First-principles data

crystal & space group & method & remark & elastic stiffness coefficient c44 [GPa] & Poisson's ratio (Voigt–Reuss–Hill average) & aggregate compressional wave velocity V_P [km s⁻¹] & polycrystalline transverse sound velocity [km s⁻¹] & Θ_D (elastic) [K] \\
\hline
Na2CuInP2 & P-4m2 & PET-OMAD-S (machine-learned potential) & - & 21.12 & 0.290 & 4.246 & 2.309 & 284.8 \\
InBeAs & P63/mmc & DFT-PBEsol & doubtful & 17.14 & 0.291 & 4.145 & 2.252 & 275.9 \\